With r²SCAN, we obtain for Gd2B4O9 in P-1 a formation energy of -3.06 eV per atom.
With B3LYP, we obtain for PdCa27C26Se9 in P3m1 a formation energy of -0.77 eV per atom.
Calculations on HfBa2S5 in P2 with r2SCAN+rVV10 yield a formation energy of -1.93 eV per atom.
With r²SCAN, we obtain for YSc3O6 in P21/m a formation energy of -3.82 eV per atom.
Calculations on Li3B13N13 in Pm with r2SCAN+rVV10 yield a formation energy of -1.26 eV per atom.
Calculations on PaLa3O7 in Cmcm with HSE06 yield a formation energy of -3.66 eV per atom.
Calculations on Al16InAg15Te8S24 in P1 with HSEsol yield a formation energy of -0.76 eV per atom.
With r²SCAN, we obtain for Ti4CuS8 in F-43m a formation energy of -1.43 eV per atom.
With r2SCAN+rVV10, we obtain for ordered Ga0.25Al0.75GeAsO6 in Pmm2 a formation energy of -2.04 eV per atom.
With r2SCAN+rVV10, we obtain for TlLaTiO4 in P4/nmm a formation energy of -3.04 eV per atom.
With GGA-PBEsol, we obtain for VTi2Si2 in P4/mbm a formation energy of -0.77 eV per atom.
With r²SCAN, we obtain for In4Pt8Hf8Sb4H in P2 (NSP calculation) a formation energy of -0.95 eV per atom.
Calculations on Y2Si3 in Cmcm with r²SCAN yield a formation energy of -0.72 eV per atom.
Calculations on InTiPd2 in Fm-3m with r²SCAN yield a formation energy of -0.62 eV per atom.
Calculations on Ca2PbO4 in Pbam with HSE06 yield a formation energy of -2.14 eV per atom.
With r²SCAN, we obtain for In3Cu2Sr3 in C2/m a formation energy of -0.38 eV per atom.